Simulation summary

Formula & Space group & Method & Optical absorption per unit volume of a small spherical particle in water between 400 and 700 nm [μm²/μm³] & Optical absorption per unit volume of a small spherical particle in water between 700 and 1350 nm [μm²/μm³] \\
\hline
Au$_7$As & Fm$\bar{3}$m & r2SCAN & 18 & 3.1 \\
MgTiIrPt & I-4m2 & r2SCAN & 12 & 4.3 \\
TiPd4Pt & Cmmm & r2SCAN & 8.9 & 3.2 \\
Ta2RhSe6 & C2/m & r2SCAN+rVV10 & 9.9 & 5.5 \\